Calculated properties

Crystal & Space group & Functional & Result \\
\hline
AlNSi2TiZr4 & C2/m, #12 & r2SCAN meta-GGA & theoretical density 5.62 g cm⁻³; energy relative to competing phases 28 meV atom⁻¹; cohesive energy of the solid 6.08 eV/atom; electronic density of states at the Fermi level N(EF) 0.49 per eV per atom \\
BBeCN3 & P63/m, #176 & r2SCAN meta-GGA & theoretical density 2.15 g cm⁻³; cohesive energy of the solid 6.19 eV/atom \\